* orthorhombic Ni7 Rh2 in No. 69: HSE06 (remark: doubtful: the cell isn't fully relaxed) electronic density of states near the Fermi level (within about 0.2 eV) 0.303 states/eV per atom, spin polarization near the Fermi level -30.04 %, maximum atom-resolved spin moment 1.126 μB
* tetragonal Fe1 La1 N1 Sn1 in No. 129, spin polarization neglected: PBEsol electronic density of states near the Fermi level (within about 0.4 eV) 1.102 states/eV per atom, total energy with respect to the ferromagnetically initialised solution 451.8 meV per Fe atom
* orthorhombic Co4 Ge4 V3 in No. 71: r²SCAN average volume per atom 12.8 Å³ per atom
* rhombohedral Al1 In1 S3 in No. 161, +1% (0001) biaxial strain: WC average volume per atom 19.5 Å³ per atom
* triclinic Al1 P1 S2 Se2 in No. 1: MS-PBEl formation enthalpy -0.49 eV/atom
* triclinic Au2 H1 P1 Se4 in No. 1: evGW@r²SCAN theoretical minimum direct energy gap 2.857 eV
* triclinic C6H12Cl2HgN4Te3 in No. 2: HSE06+D3 density 3.285 g cm⁻³, nearest-neighbor distance averaged over all atoms 1.344 angstrom, cell parameter a 8.148 angstrom, lattice parameter b 8.511 angstrom, c-axis lattice parameter 12.97 angstrom, first-shell ⟨d⟩ at the Te site 2.054 angstrom
* monoclinic C6H9N3S2 in No. 4: rVV10 (remark: doubtful) CBM effective mass 1.81 m0
* S4 Se2 Sn3, two-dimensional (2D) nanosheet, both in-plane lattice constants changed by +0.75%: PBEsol ionization potential (IP) 6.22 eV
* TiFePb2O6 in Fm-3m: LAK (remark: doubtful: it includes the strain energy of another functional's geometry) formation enthalpy -2.02 eV/atom
* PdIn5 in P4/mmm, -0.75% uniaxial strain along [110]: LDA average volume per atom 23.9 Å³ per atom
* Li4IrAuIn2 in P-6m2: vdW-DF-cx theoretical E_gap 0.00 eV
* hexagonal Ag1 Au1 Cs6 O2 in No. 187: SevenNet-l3i5 (machine-learned potential) formation enthalpy -0.65 eV/atom
* tetragonal Ir1 Ti1 in No. 123: HSE12s+SOC electronic density of states near the Fermi level (within about 0.2 eV) 0.595 states/eV per atom, mean Fermi speed 5.489 10⁵ m/s
* CrMnO2F2 in Cmmm: RPA@r²SCAN formation enthalpy -2.37 eV/atom
* orthorhombic ordered Sc2CS0.5Te0.25Se0.25 in No. 44: PBEsol cell parameter a 3.445 angstrom, lattice parameter b 24.55 angstrom, c-axis lattice parameter 5.975 angstrom, density 4.459 g cm⁻³, nearest-neighbor distance averaged over all atoms 2.413 angstrom